Computed values

Formula; Case; Functional; Remark; Reaction energy from separated reactants to separated products [eV]
a Si dangling bond (backed by two O and one Si) near the interface of SiO2 on Si(111); 1.4 Å into the amorphous SiO2 from interface 1, total charge 0, reaction: Si• + HF → Si-F + H; DFT-r2SCAN; "one path at one site in one model; not checked against measurements"; -0.68
dangling bond of C3≡Si• type near the Al₂O₃/4H-SiC(0001) interface; 0.9 Å into the 4H-SiC from interface 1, the Si face, (0001), of 4H-SiC against Al2O3, total charge 0, reaction: Si• + H2 → Si-H + H; DFT-r2SCAN; "one path at one site in one model; the same calculation in HSE06 missed its lab check"; 0.90
near-interface Ga dangling bond with three N back-bonds at Si₃N₄ on both polar faces of GaN; 0.6 Å into the GaN from interface 1, the Ga face, (0001), of GaN against Si3N4, total charge 0, reaction: Ga• + H2 → Ga-H + H; DFT-HSE06; "one path at one site in one model; not checked against measurements"; 1.21
a Ge dangling bond (backed by two Ge and one O) near the interface of SiO2 on Ge(001); 0.6 Å into the Ge from interface 1, total charge 0, reaction: Ge• + H2 → Ge-H + H; r²SCAN+rVV10; "one path at one site in one model; not checked against measurements"; 1.48